| crystal | space group | case | functional | wavenumber of the lowest-lying optical phonon at the Brillouin zone centre (negative if imaginary) [1/cm] |
|---|---|---|---|---|
| NiCuTe (nickel copper telluride) | F-43m | biaxial ε∥ = -1%, (001) plane | HSE06 | 111.6 |
| ZrSn2S2Se4 | P3m1 | -1.2% uniaxial deformation along [0001] | r2SCAN+D3(BJ) | 21.85 |
| intermetallic Ba2PtAl2 | R-3m | - | MACE-MPA-0 (machine-learned potential) | 42.68 |
| Sc6InBi2S3 | C2/m | on the lattice of Sc6InGa2S3 | r2SCAN | 45.51 |
| TaOCl2Br | C2/m | - | r2SCAN+D3(BJ) | 34.72 |
| AlInGaBAs4 | Pm | at 1.5 GPa | PET-OMat-S (machine-learned potential) | 54.85 |
| intermetallic CuMg3Zn2 | Amm2 | - | PBEsol | 68.47 |
| SrCuSeF | P4/nmm | +2% uniaxial deformation along [110] | AM05 | 37.41 |
| intermetallic RuCo2Ga3 | P4/mmm | - | HSE06 | 107.8 |
| intermetallic LiRh2Ga | Fm-3m | - | HSE06 | 186.5 |
| AlSeCl7 | P1 | at 6 GPa | r2SCAN+D3(BJ) | 70.33 |
| ordered Sn0.25Ge0.75O | P1 | - | r2SCAN+rVV10 | 96.90 |